| compound | space group | functional | result |
|---|---|---|---|
| Au2 Ca3 Zn1 | P4/mmm | r2SCAN meta-GGA | partial DOS of Ca 3d states at EF per eV and Ca atom 0.68; partial DOS of Au 5d states at EF per eV and Au atom 0.052; partial DOS of Zn 3d states at EF per eV and Zn atom 0.006 |
| Zr2Mo3Ge4 | P21/c | r2SCAN meta-GGA | partial DOS of Zr 4d states at EF per eV and Zr atom 0.63; partial DOS of Mo 4d states at EF per eV and Mo atom 1.24; partial DOS of Ge 4s states at EF per eV and Ge atom 0.009; partial DOS of Ge 4p states at EF per eV and Ge atom 0.12 |
| ZrV2Mn3 | P4/mmm | r2SCAN meta-GGA | partial DOS of Zr 4d states at EF per eV and Zr atom 0.83; partial DOS of V 3d states at EF per eV and V atom 0.42; partial DOS of Mn 3d states at EF per eV and Mn atom 0.32 |
| MnIrPtAl | I-4m2 | r2SCAN meta-GGA | partial DOS of Mn 3d states at EF per eV and Mn atom 0.14; partial DOS of Ir 5d states at EF per eV and Ir atom 0.24; partial DOS of Pt 5d states at EF per eV and Pt atom 0.13; partial DOS of Al 3p states at EF per eV and Al atom 0.13 |
| B4 C1 W6 | Pbam | r2SCAN meta-GGA | partial DOS of W 5d states at EF per eV and W atom 0.45; partial DOS of B 2p states at EF per eV and B atom 0.065; partial DOS of C 2p states at EF per eV and C atom 0.056 |
| As2 Co2 Th1 | P4/nmm | r2SCAN meta-GGA | partial DOS of Th 6d states at EF per eV and Th atom 0.22; partial DOS of Th 5f states at EF per eV and Th atom 0.17; partial DOS of Co 3d states at EF per eV and Co atom 0.37; partial DOS of As 4s states at EF per eV and As atom 0.017; partial DOS of As 4p states at EF per eV and As atom 0.16 |
| Ga1 Rh1 Ti6 | Amm2 | r2SCAN meta-GGA | partial DOS of Ti 3d states at EF per eV and Ti atom 0.73; partial DOS of Rh 4d states at EF per eV and Rh atom 0.32; partial DOS of Ga 4s states at EF per eV and Ga atom 0.024; partial DOS of Ga 4p states at EF per eV and Ga atom 0.22 |
| MgZrSb2 | P-3m1 | r2SCAN+rVV10 | partial DOS of Zr 4d states at EF per eV and Zr atom 0.72; partial DOS of Sb 5s states at EF per eV and Sb atom 0.010; partial DOS of Sb 5p states at EF per eV and Sb atom 0.22 |